Calculated properties

Q: What does a photovoltaic cell's simulation (drift-diffusion, with HSE06's gap and AMSET on r2SCAN's bands) give for orthorhombic As₃Ge₃Rb (Pnma)?
A: The cell efficiency under the lamp is 16.1 %, the fill factor under the lamp is 71 %, the short-circuit current per watt under the lamp is 430 mA/W and the open-circuit voltage under the lamp is 0.53 V.

Task: estimate the a photovoltaic cell's simulation (drift-diffusion, with HSE06's gap and AMSET on r2SCAN's bands) result for ZrSnO3 (R-3).
Answer: cell efficiency under the lamp 0 %

Q: What does a photovoltaic cell's simulation (drift-diffusion from r2SCAN and HSE06, with an input set by hand) give for monoclinic Be₂Te₃Zn (Cc) (light: lamp, lifetime: 1, gap: HSE06, bands: semilocal, shift: -0.24) (remark: with an input set by hand)?
A: The cell efficiency under the lamp is 0.86 %, the open-circuit voltage under the lamp is 1.04 V, the short-circuit current per watt under the lamp is 11 mA/W and the fill factor under the lamp is 73 %.

Q: What does a photovoltaic cell's simulation (drift-diffusion, with HSE06's gap and AMSET on r2SCAN's bands) give for cubic AsIrTe (P2₁3)?
A: The cell efficiency under the lamp is 8.7 %, the fill factor under the lamp is 69 %, the short-circuit current per watt under the lamp is 274 mA/W and the open-circuit voltage under the lamp is 0.46 V.

Task: estimate the a photovoltaic cell's simulation (drift-diffusion, with HSE06's gap and AMSET on r2SCAN's bands) result for tetragonal AsErOZn (P4/nmm).
Answer: cell efficiency under the lamp 4.67 %, fill factor under the lamp 72 %, short-circuit current per watt under the lamp 95 mA/W and open-circuit voltage under the lamp 0.68 V

Task: estimate the a photovoltaic cell's simulation (drift-diffusion, with HSE06's gap and AMSET on r2SCAN+U's bands) result for tetragonal Cd₂OS (I4̄2d).
Answer: cell efficiency under the lamp 15.695 %, fill factor under the lamp 70 %, short-circuit current per watt under the lamp 454 mA/W and open-circuit voltage under the lamp 0.50 V

Task: estimate the a photovoltaic cell's simulation (drift-diffusion, with HSE06's gap and AMSET on r2SCAN's bands) result for LiPbCl3 (Cmcm) (light: lamp, lifetime: 1, gap: HSE06, bands: semilocal).
Answer: cell efficiency under the lamp 0 %

Q: What does a photovoltaic cell's simulation (drift-diffusion, with HSE06's gap and AMSET on r2SCAN's bands) give for Mg2Cd3TeS4 (I-4m2)?
A: The cell efficiency under the lamp is 22.7 %, the fill factor under the lamp is 75 %, the short-circuit current per watt under the lamp is 423 mA/W and the open-circuit voltage under the lamp is 0.72 V.